{"compound": "Bi1 Sb1 Sc2 Ti2", "space_group": "I4mm, tetragonal", "method": "DFT (PBEsol)", "N(E) within ~0.4 eV of E_F [states/eV per atom]": 1.104}
{"compound": "Ir1 O6 Rh1 Sr1", "space_group": "P312, trigonal", "method": "optB88-vdW", "N(E) within ~0.4 eV of E_F [states/eV per atom]": 0.683, "electron spin polarization in an energy window around E_F [%]": 8.14, "maximum spin magnetic moment on a single atom [μB]": 0.726}
{"compound": "Al2 Ni1 Pt1", "space_group": "Pm-3m, cubic", "method": "r2SCAN meta-GGA", "N(E) within ~0.4 eV of E_F [states/eV per atom]": 0.404}
{"compound": "Cs1 In3", "space_group": "I-4m2, tetragonal", "system": "-1.5% [001] uniaxial strain, lateral dimensions fixed", "method": "DFT-LDA", "N(E) within ~0.4 eV of E_F [states/eV per atom]": 0.173}
{"compound": "Li1 O2", "space_group": "Pa-3, cubic", "method": "DFT-LDA", "N(E) within ~0.4 eV of E_F [states/eV per atom]": 1.120}
{"compound": "C1 Te2", "space_group": "Ibam, orthorhombic", "system": "at p = 6 GPa", "method": "EV93", "N(E) within ~0.4 eV of E_F [states/eV per atom]": 0.405}
{"compound": "Al1 Cu4", "space_group": "P213, cubic", "method": "vdW-DF3-opt2", "remark": "doubtful", "N(E) within ~0.4 eV of E_F [states/eV per atom]": 0.305}
{"compound": "Co2 N1 Zr8", "space_group": "C2/m, monoclinic", "system": "+2.4% [010] uniaxial strain, lateral dimensions fixed", "method": "r2SCAN meta-GGA", "remark": "doubtful: the average over energy may be far from the value at the Fermi level itself, and can even change the other way", "N(E) within ~0.4 eV of E_F [states/eV per atom]": 0.915}
{"compound": "Au2 Co2 Hf1 Ti3", "space_group": "Cm, monoclinic", "system": "at p = 15 GPa", "method": "r2SCAN meta-GGA", "N(E) within ~0.4 eV of E_F [states/eV per atom]": 0.740}
{"compound": "Nb4O5", "space_group": "P42/nmc", "system": "+2.4% biaxial strain in the (100) plane, other dimensions held", "method": "DFT (PBEsol)", "N(E) within ~0.4 eV of E_F [states/eV per atom]": 0.355, "energy relative to the unstrained structure [meV/atom]": 21.73, "average in-plane stress (tensile positive) [GPa]": 12.26}
{"compound": "Hf3 Ni4 Ti3 Zn2", "space_group": "I4mm, tetragonal", "system": "I4mm ordering, 78% unlike pairs", "method": "DFT (PBEsol)", "N(E) within ~0.4 eV of E_F [states/eV per atom]": 1.139, "total energy with respect to the I4/mmm configuration with 100% unlike-atom pairs [meV/atom]": 2.637}
{"compound": "Ti2ZrMoSe8", "space_group": "P2/m", "method": "r2SCAN+rVV10", "N(E) within ~0.4 eV of E_F [states/eV per atom]": 0.302, "electron spin polarization in an energy window around E_F [%]": 45.37, "maximum spin magnetic moment on a single atom [μB]": 1.695}
{"compound": "Mo3 Nb1 Se7 Te1", "space_group": "P3m1, trigonal", "method": "OFR2", "N(E) within ~0.4 eV of E_F [states/eV per atom]": 0.264}
{"compound": "F6 Ra1 Rb1", "space_group": "Pm-3, cubic", "method": "DFT (PBEsol)", "remark": "doubtful: the cells may differ in a second way, such as a distortion that only some of them made, so their differences needn't come from the stated change", "N(E) within ~0.4 eV of E_F [states/eV per atom]": 0.991}
{"compound": "C1 Sn5", "space_group": "Fmmm, orthorhombic", "method": "DFT (PBEsol)", "N(E) within ~0.4 eV of E_F [states/eV per atom]": 0.305}
{"compound": "Al2 Cu12 Li1 Mg1", "space_group": "Imm2, orthorhombic", "system": "+1.6% (010) biaxial strain", "method": "optB86b-vdW", "N(E) within ~0.4 eV of E_F [states/eV per atom]": 0.276}
{"compound": "Cu1 Ru3 Zn4", "space_group": "Cmcm, orthorhombic", "method": "r2SCAN meta-GGA", "N(E) within ~0.4 eV of E_F [states/eV per atom]": 0.955}
{"compound": "Y3Rh2ZnAu2", "space_group": "Ama2", "system": "+4.5% shear strain between [100] and [001]", "method": "r2SCAN meta-GGA", "N(E) within ~0.4 eV of E_F [states/eV per atom]": 0.560, "energy relative to the unstrained structure [meV/atom]": 5.598, "σ_shear [GPa]": 1.919}
{"compound": "Ni1 V5", "space_group": "P63/mmc, hexagonal", "system": "[1-100], [0001] shear strain component = +1.8%", "method": "r2SCAN meta-GGA", "N(E) within ~0.4 eV of E_F [states/eV per atom]": 1.130, "energy relative to the unstrained structure [meV/atom]": 0.949, "σ_shear [GPa]": 1.290}
{"compound": "Hf1 N6 Y5", "space_group": "C2/m, monoclinic", "system": "at p = 5 GPa", "method": "r2SCAN+D3(BJ)-ATM+SOC", "N(E) within ~0.4 eV of E_F [states/eV per atom]": 0.118}
{"compound": "Cu12 Fe1 In3", "space_group": "P4/mmm, tetragonal", "method": "HSE06 hybrid DFT", "remark": "doubtful: the run may have ended in a false, metastable or unconverged electronic or spin state", "N(E) within ~0.4 eV of E_F [states/eV per atom]": 0.258, "electron spin polarization in an energy window around E_F [%]": -13.05, "maximum spin magnetic moment on a single atom [μB]": 3.066}
{"compound": "Al1 Nb1 W2", "space_group": "P4/mmm, tetragonal", "system": "P4/mmm ordering, 33% unlike pairs", "method": "r2SCAN+SOC", "N(E) within ~0.4 eV of E_F [states/eV per atom]": 0.639, "energy per atom referenced to the I4/mmm atomic arrangement [meV/atom]": -74.76}
{"compound": "Fe3 Ga2 Si4", "space_group": "Cmcm, orthorhombic", "method": "SG4", "N(E) within ~0.4 eV of E_F [states/eV per atom]": 0.363}
{"compound": "Hf4Ag3PdCu4", "space_group": "Cmmm", "method": "r2SCAN meta-GGA", "N(E) within ~0.4 eV of E_F [states/eV per atom]": 0.421, "energy per atom referenced to the I4mm atomic arrangement [meV/atom]": -0.462}